Crystal & Symmetry & Case & Method & Remark & Result \\
\hline
Ta$_6$S$_{11}$Br & P3 & large pair separation & rVV10 & doubtful: the cells may differ in a second way, such as a distortion that only some of them made, so their differences needn't come from the stated change & defect pairing energy (negative when pairing is favourable) -0.214 eV \\
Zr$_3$Mn$_3$Ge$_2$Si (10$\bar{1}$0) & P$\bar{6}$2m & 11.3-Å-thick slab & HSEsol & - & calculated band gap 0.00 eV \\
RhIr2Te6 & C2/m & (100) surface, 10.0 Å film & r2SCAN+D3(BJ) & - & WF 4.81 eV \\
Lu$_3$NiGa$_2$Ge$_3$ & P$\bar{6}$2m & - & r2SCAN & - & a-axis length 6.873 Å; unit-cell parameter c 4.038 Å; ρ$_{calc}$ 9.457 g/cc; mean distance to the closest neighbouring atom 2.648 Å; average distance between Ge and its 12 nearest neighbours 2.934 Å \\